Computed values

At the HISS level, the (10-10) surface of Na2ThF6 (P321) (10.4 Å film) shows a theoretical band gap of 9.59 eV.

At the HSE06 level, orthorhombic AgCa₂(110) surface (Pnma) (film 7.1 angstroms in thickness) shows a theoretical band gap of 0.00 eV.

At the HSE06 level, tetragonal Cu₄Ni₂Y (I4/mmm) shows a theoretical band gap of 0.00 eV.

According to HISS, orthorhombic Cu₂S₃Si(110) surface (Cmc2₁) (film 10.9 angstroms in thickness) has a theoretical band gap of 2.98 eV. In experiments on bulk Cu2S3Si (phase not stated), the band gap is 2.56 eV.

At the PBEsol+DMFT level, a slab cut parallel to the (010) plane of FeLiO₆Pb₂ (thickness ≈ 8 Å, indices referred to the ordered cell, Zr substituted for the outermost Pb) shows a theoretical band gap of 0.00 eV.

According to vdW-DF3-opt1, tetragonal Al₂AuTi₃ (P4/mmm) has a theoretical band gap of 0.00 eV.

According to HSE06, hexagonal barium iridate(10-10) surface (P6₃mc) (film 14.8 angstroms in thickness) has a theoretical band gap of 0.00 eV. In the lab, bulk BaIrO3 (9R, C2/m) shows an optical gap of 0.15 eV (single crystal, approximate, gap opening below the 180 K magnetic transition).

According to optB88-vdW, orthorhombic GaHf₂Zn₂ (Cmmm) has a theoretical band gap of 0.00 eV.